- YCo3Ni2 (space group P6/mmm): PET-OMat-S (machine-learned potential) atomic volume 13.6 Å^3/atom